Calculated properties

Formula  Symmetry  System  Theory  E_vac − E_CBM [eV]
beta-silver telluride (001) surface  P21/c, monoclinic  film 7.7 angstroms in thickness  RPBE  3.6
GaAlO3 (11-20) surface  R3c, rhombohedral  film 4.9 angstroms in thickness  PBE+D3(BJ)  4.8